First-principles data

Calculations on a Sn_{i}^{×} center in monoclinic Ca2Ir2InSn3 (space group Cm, #8) (32-atom host supercell, chemical potentials taken from the elemental phases) with optPBE-vdW (remark: doubtful: it includes the strain energy of another functional's geometry) yield a defect formation enthalpy ΔHf of 3.2 eV.